Calculated properties

## Mo2W2SeSTe6 (#6)
DFT-LDA results
calculated band gap Eg: 0.58 eV